{"formula": "Sn7Se2Te5", "sg": "C2/m", "xc": "vdW-DF3-opt1", "remark": "doubtful: it includes the strain energy of another functional's geometry", "ΔEf [eV/atom]": -0.32}
{"formula": "AgSnY2", "sg": "P4/mmm", "xc": "PBEsol", "ΔEf [eV/atom]": -0.57}
{"formula": "Cl6HgMgZn", "sg": "Cm", "xc": "HSE06+D3(BJ)", "ΔEf [eV/atom]": -1.39}
{"formula": "BaCdSn", "sg": "P63mc", "xc": "WC", "ΔEf [eV/atom]": -0.63}